Computed values

With DFT-r2SCAN, we obtain for a-Ti₀.₇₂Nb₀.₂₈Ox (remark: a learned potential made the glass) a static dielectric constant of 27.3.
Calculations on a-Ge–Te–Se (18 at.% Ge, 66 at.% Te and 16 at.% Se) with r2SCAN+rVV10 (remark: a learned potential made the glass) yield a mass per unit volume of 5.207 g/cm³, a Young modulus of 16.9 GPa, an average number of nearest neighbors per atom of 2.49, an avg. bond length of 2.656 angstrom and a formation energy per atom (E_form) of 0.0313 eV per atom.